First-principles data

GGA-PBE gives trigonal ZrTiAs2 (P3m1, #156) (ordering with P3m1 symmetry, 23% of pairs unlike) (remark: doubtful: it includes the strain energy of another functional's geometry) an energy relative to the P-6m2 order with 27% unlike pairs of 1.794 meV/atom.